Simulation summary

HSE06 hybrid DFT run on wurtzite AlN, titanium-calcium pair (Ti_Al–Ca_Al), charge -1, spin 1/2, about Cs symmetry, nucleus: Al with 4 N at 1.86 to 1.90 Å, 3.15 Å from the atom with the most spin, mean of 2 alike (remark: the isotropic part lacks core polarization) finished: aluminum-27 A-tensor principal value closest to zero = 12.2 MHz, intermediate-magnitude principal value of the ²⁷Al hyperfine tensor = 13.0 MHz, largest-magnitude principal value of the ²⁷Al hyperfine tensor = 15.7 MHz